a-HfO₂ on a-In₃GaZn₂O₈, Hf atom (bonded to 7 O at 2.03 to 2.22 Å; 2.1 Å from the defect's centre; 6.1 Å into the amorphous HfO2 from the interface) at an O vacancy (charge +2; 4.4 Å into the amorphous HfO2 from the interface) in a stack | PBEsol ΔSCF on HSE06 geometries (remark: atoms' shifts narrowly missed their lab check; one small model of the interface; includes a wider rearrangement of the stack; atoms move off their sites; the defect has rebonded away from its first site; the frozen core made Hf's shifts 21% too large in test molecules) | ΔEB(Hf 4f) referenced to the average line position inside the a-HfO₂ layer without the defect 0.21 eV | Hf 4f initial-state shift with respect to the average binding energy in the interior of the amorphous HfO₂ without the defect 0.24 eV | final-state contribution to the Hf 4f core-level shift relative to the mean line inside defect-free amorphous HfO₂ -0.03 eV
CH₃ on Ru(0001)-(1×1)-H with H in fcc hollow sites, molecular adsorption, coverage 0.99 nm⁻² | vdW-DF2 (remark: not checked against measurements; at best metastable, as a reacted form is lower in r2SCAN+rVV10) | adsorbate binding energy Eb (more negative = stronger binding) -0.90 eV
cyclo[CH₂CH₂CH₂CH₂CH₂CH] adsorbed on the Si-terminated (112) surface of tetragonal WSi₂ | r2SCAN+rVV10//rev-vdW-DF2 (remark: the same calculation in rev-vdW-DF2 missed its lab check) | formation energy relative to CH₄(g) and H₂(g) 3.54 eV
Ni2Si (Pnma) | RPBE//rev-vdW-DF2 | ΔHf -0.52 eV/atom [observed: formation enthalpy = -34.1 kcal/mol (orthorhombic, 298 K)]
2H-MoTe2 (P63/mmc), Sb on Mo's site | DD-RSH-CAM (remark: a charge may not be stable; this method missed its lab check) | E(2-/-) - E_VBM 0.93 eV | E_CBM - E(2-/-) 0.21 eV
bare (-111) surface of monoclinic ZrO₂, surface O atom (bonded to 2 Zr, and to Hf of the adsorbate; level with the adsorbate-free surface's top heavy atom) beside the adsorbed product of the step Hf(NMe2)4 → Hf(NMe2)3* + NMe2*, adsorbed at an areal density of 0.75/nm² | PBEsol ΔSCF on r2SCAN+rVV10 geometries (remark: its lab check passed, but had no case like this; the product may have lower forms) | O 1s core-electron binding energy (CEBE) from the adsorbate-free substrate's vacuum level on a scale anchored to one measured line 535.22 eV | O 1s CLS relative to the substrate component -0.12 eV
B1 magnesium monoxide, Co replacing Mg, ground-state configuration in each charge state | HSE06 hybrid DFT (remark: not checked against measurements) | relaxation volume in charge state -1 with the Fermi level at the valence band maximum 3.5 Å^3 | defect relaxation volume in charge state -1 at EF = E_CBM -6.8 Å^3
gas-phase reaction of Ru(C₆H₆) with H₂O giving the oxidative-addition product RuH(C₆H₆)(OH) | transition-state theory with Eckart tunneling on CCSD(T)//ωB97X-D3(BJ) (ωB97X-V for some structures) (remark: the same calculation in ωB97M-V missed its lab check on rates; needs a change of spin, so may be far slower; may be far slower at low pressure; its basis overbinds saddles with such heavy atoms, so the barrier is probably too low) | log10 of the high-pressure rate constant k∞ (cm³ molecule⁻¹ s⁻¹) on the singlet potential energy surface at T = 100 °C -14.8 | log10 of the high-pressure rate constant k∞ (cm³ molecule⁻¹ s⁻¹) on the singlet potential energy surface at T = 200 °C -14.5 | log10 of the high-pressure rate constant k∞ (cm³ molecule⁻¹ s⁻¹) on the singlet potential energy surface at T = 300 °C -14.2 | log10 of the high-pressure rate constant k∞ (cm³ molecule⁻¹ s⁻¹) on the singlet potential energy surface at T = 400 °C -14.0
gaseous WF2Cl, name: chlorodifluorotungsten | r2SCAN-D4//ωB97X-D3(BJ) (remark: the doublet is spin-contaminated, so the true gap may differ much) | doublet-state electronic energy with respect to the quartet state 0.18 eV
4H-carborundum, As replacing Si adjacent to O replacing C, 4H polytype, charge +2, spin 1/2, on the hexagonal site of C and the quasi-cubic site of Si, about Cs symmetry, nucleus: C with 4 Si at 1.87 to 1.89 Å, 4.64 Å from the atom with the most spin | HSE06 hybrid DFT | isotropic HFCC for ¹³C 12.2 MHz | ¹³C anisotropic hyperfine parameter b (A∥ = a + 2b) 2.37 MHz | Voronoi atomic spin population ρ 0.022 electrons | s-projected spin magnetization within the atom's PAW sphere 0.002 electrons | l = 1 component of the spin population in the atom's PAW sphere 0.013 electrons
unimolecular decomposition of VH₄(g) to VH₃(g) and H(g) | CCSD(T)//ωB97X-D3(BJ) (remark: not checked against measurements) | BDE(0 K) 1.79 eV
thermal ALD of Mo on Mo(110) from Mo(C6H6)(CO)3, then O3, doses: 10 Pa for 2 s then 100 Pa for 10 s, with 5 s purges | a mean-field microkinetic model on rev-vdW-DF2 (worse than guessing on published processes) (remark: this model missed its lab check; the model has no sink for the precursor's carbon, so any that stays limits growth; saturation is unsure, as dense layers rebuild the surface; no growth of Mo, with solid MoO2 favoured; that may be false, as this functional puts deposition too far uphill; the lack of growth may be false, as a ligand can't leave in the model; a gap in growth may be false, as a full layer can jam in the model) | net Mo deposition per ALD cycle at 300 °C 0.00 atoms/nm²
a-InGaZnO (In:Ga:Zn = 3:1:1), O atom (bonded to 3 In at 2.06 to 2.14 Å), non-defective cell, melt-quench realization 1 | r2SCAN with semicore states (remark: such values missed their lab check; a learned potential made the glass) | oxygen-17 quadrupolar coupling C_Q 5.07 MHz
the reaction SiBr3N(CH3)2* → SiBr2N(CH3)2* + Br* on Si-terminated tetragonal MoSi2(112) | rev-vdW-DF2 (remark: this method missed its lab check) | Ea from the adsorbed reactant 0.58 eV | apparent activation energy relative to the gas-phase reactant -0.44 eV
gaseous Ir(NO), name: nitrosyliridium | r2SCAN-D4//ωB97X-D3(BJ) (remark: not checked against measurements) | vertical electron affinity 1.44 eV | electron affinity E(optimized neutral) − E(optimized anion) 1.61 eV | E(neutral) − E(anion) at the anion's equilibrium geometry 1.87 eV
the product complex of the gas-phase protolysis Mo(CH2CHCH2)Cp(CO)2 + HCl → MoCpCl(CO)2 + CH3CHCH2, singlet | PBE0-D3(BJ)//ωB97X-D3(BJ) (remark: not checked against measurements) | H − H(separated reactants) at 298 K -71.4 kJ/mol